Calculated properties

* rutile TiO2 with 2 Al for Ti and 1 O vacancy in 16 formula units, lowest arrangement found, (110) film clamped to the lattice of MoO2, space group P1: DFT (PBEsol) (remark: not checked against measurements; the rutile cell can't hold a distortion that may lower it; for one orientation of the dopants) lowest zone-center optical phonon frequency of the 47-atom cell without LO-TO splitting 40 1/cm, maximum optical phonon frequency at Γ (47-atom cell, LO–TO splitting neglected) 892 1/cm
* MgO (Fm-3m), As on O's site: r2SCAN with HSE06 band edges (remark: this method missed its lab check on levels) zero-phonon transition energy for hole capture by the q = -1 defect 3.52 eV, structural relaxation energy after a defect of charge -1 captures a hole 0.98 eV, mean energy of the phonons coupled to hole capture by a centre of charge -1 70 meV, lower limit of the Huang-Rhys parameter for hole capture at q = -1 13.9, classical barrier ΔE_b for non-radiative hole capture in the -1 charge state 1.65 eV, FWHM at 300 K of the luminescence from hole capture by a centre of charge -1 0.66 eV
* HfZrO4 (Pc), C on O's site, polar orthorhombic phase, Hf and Zr in alternate (001) planes, charge +1, spin 1/2, on the O site with 2 Hf and 2 Zr at a mean 2.19 Å, about C1 symmetry, nucleus: C with 1 O at 1.43 Å, 2 Zr at 2.23 to 2.26 Å and 2 Hf at 2.36 to 2.53 Å, part of the defect and with the most spin: PBEsol on HSE06 geometries (remark: this charge is never the stable one) A_iso(¹³C) 43.4 MHz, ¹³C anisotropic hyperfine parameter b (A∥ = a + 2b) 55.5 MHz, N↑ − N↓ in the atom's Voronoi cell 0.581 electrons
* S-Al₂CuMg, at the r2SCAN equilibrium geometry, lattice constants ordered a < c < b: HSE06 + Boltzmann transport with a constant mean free path (remark: not checked against measurements) transverse orbital magnetoresistance Δρ/ρ at Bλ = 100 T nm (averaged over three axes) 2.0 %, transverse orbital magnetoresistance Δρ/ρ at Bλ = 1000 T nm (averaged over three axes) 36 %, longitudinal Lorentz-force magnetoresistance Δρ/ρ_0 (three-axis mean, B × mean free path = 100 T nm) 1.0 %, longitudinal Lorentz-force magnetoresistance Δρ/ρ_0 (three-axis mean, B × mean free path = 1000 T nm) 17 %
* hydroxylated anatase TiO₂(001) (4.7 terminal OH nm⁻²), reaction (O)2TiCl2* + H2O → (O)2TiCl(OH)* + HCl (co-reactant's ligand exchange; following O-H* + TiCl4 → O-TiCl3* + HCl and then O-H* + O-TiCl3* → (O)2TiCl2* + HCl; the grafted Ti is bonded to two O of the surface), 1.28 nm² slab cell: ωB97M-V//r2SCAN+rVV10 (remark: r2SCAN+rVV10 missed its lab check on barriers) barrier height referenced to the adsorbed state 0.71 eV, transition-state energy relative to the separated reactants 0.08 eV, E_b,rev referenced to the adsorbed products 0.17 eV, max(E_j − E_i) over all states i and later states j of the reaction path, including the desorbed state 0.81 eV
* gaseous BBr2SiH3: ωB97X-D3(BJ) electric dipole moment 0.44 D
* pristine Ru(0001), reaction RuCp2 → C10H9Ru* + H* (by C-H scission; RuCp2 = bis(cyclopentadienyl)ruthenium) at a full inhibitor layer of butanal (bound by butanal → C4H7O* + ½ H2; 3.8 per nm²), lateral cell area: 1.57 nm²: r2SCAN+rVV10 (remark: not checked against measurements; the inhibitors move aside, over an unknown barrier) transition-state energy relative to the separated reactants 1.15 eV, surface reaction barrier starting from the adsorbed state 1.87 eV, change in transition-state energy on inhibition, inhibited minus uninhibited, most favourable site on each surface 3.23 eV, reaction energy from the separated reactants to the adsorbed products -0.24 eV
* In-Ga-Zn oxide (amorphous, 4:2:3 metal atomic ratio), O atom (bonded to 2 In and 2 Ga; 3.57 Å from the defect) at an O vacancy holding two H (charge +2; as one H on metal and a hydroxyl; the missing O was bonded to 4 In; nearest metals In at 2.1 Å, In at 2.3 Å, In at 2.6 Å, In at 2.6 Å and In at 3.3 Å): r2SCAN meta-GGA (remark: not checked against measurements; a learned potential made the glass; without the cell's charged background, about 0.2 eV higher per unit of positive charge; with the core hole its sign may differ) initial-state oxygen 1s core-electron binding energy minus its mean value in the film without defects -0.09 eV, change in the atom's initial-state O 1s binding energy on introducing the defect 0.06 eV
* In-Ga-Zn oxide (amorphous, 3:1:2 metal atomic ratio), Ga atom (bonded to 4 O; 3.52 Å from the defect) at an O vacancy holding two H (charge +2; as one H on metal and a hydroxyl; the missing O was bonded to 4 In; nearest metals In at 2.0 Å, In at 2.2 Å, In at 2.3 Å, In at 2.5 Å and Ga at 3.5 Å): HSE06 on r2SCAN geometries (remark: such values missed their lab check; a learned potential made the glass; includes a lasting rearrangement of the glass) ⁷¹Ga QCC (C_Q) 26.1 MHz
* am-SiO₂ with a surface concentration of 4.1 Si-CH₃ moieties per nm², O atom (in CH2O2; bonded to C, and to Si of the surface) of reacted HCOOH (turned into C2H5O2 (with CH3 from the slab, on Si)), coverage 0.69 × 10¹⁴ cm⁻²: PBEsol ΔSCF on r2SCAN+rVV10 geometries (remark: not checked against measurements; one small patch, and a learned potential made the glass; other products may be lower) O 1s BE shift (reference: O attached to C in HCOOH vapor) -1.53 eV
* gas-phase dissociative ionization e⁻ + tmeda → CH3NCH2CH2N(CH3)2 + CH3⁺ + 2 e⁻, parent molecule: tetramethylethylenediamine: B2GP-PLYP-D3(BJ)//ωB97X-D3(BJ) (remark: this method's mean absolute error is over its lab check's limit) 0 K thermochemical threshold energy 12.95 eV
* In-Ga-Zn oxide (amorphous, 2:1:3 metal atomic ratio), O atom (bonded to 1 In, 1 Ga and 2 Zn at 1.86 to 2.20 Å) (the higher in coupling of 2 such), undefected host, quenched structure no. 2: LAK on r2SCAN geometries (remark: such values missed their lab check; a learned potential made the glass) ¹⁷O quadrupolar coupling constant C_Q 2.45 MHz
* isolated Sr atom on defective free-standing ML 1H-TaS₂ (one V_S, upper S sublayer), adsorption site on approach from below: rev-vdW-DF2 (remark: the same calculation in r2SCAN+rVV10 missed its lab check) signed height from the midplane of the layer, positive above -2.62 angstrom
* N₂H₄(ads) → NH₂NH(ads) + H(ads) on Mo(110) at an O precoverage of 8.0 nm⁻², simulation cell of 1.12 nm² in the surface plane: rev-vdW-DF2 (remark: this method missed its lab check on clean surfaces' barriers; the barrier may be too high, as the path starts above the reactants' lowest state) activation barrier relative to the adsorbed reactant 0.99 eV, transition-state energy relative to the separately adsorbed products 1.73 eV, E_TS(covered) − E_TS(clean), both relative to the gas phase 0.40 eV
* polar Pca2₁ ZrO₂ with cation-site fractions of 6.25% Y and 6.25% Nb, (001) film with ε_xx = ε_yy = 0% in the film plane, one Zr₂₈Y₂Nb₂O₆₄ SQS supercell, homogeneous reversal, former spacer layers carrying the polarization afterwards and former polar layers acting as spacers: DFT-LDA (remark: the same calculation in r2SCAN+rVV10 missed its lab check; real films switch at far lower fields) intrinsic E_c from the steepest slope of the path (forward) 8.4 MV/cm, intrinsic coercive field from the maximum slope of the switching path, backward 9.5 MV/cm
* the gas-phase reaction Ni(EtCp)2 → NiH(EtCp) + cyclo[C(CHCH3)CHCHCHCH]: transition-state theory on ωB97M-V with Lindemann falloff (remark: this method missed its lab check on main-group rates; the saddle lies below the separated products; a bond opens before this saddle, over an unknown barrier) log10 of the upper-bound rate coefficient in s⁻¹ (300 °C, 100 Pa N₂ buffer gas) -8.1